DFT results

HSE predicts that a film with its surfaces parallel to the (100) planes of Pt₂ZnGa₂ (~14 Å thick, indexed on the ordered crystal's axes, outermost Ga replaced by In) has a work function of 4.71 eV.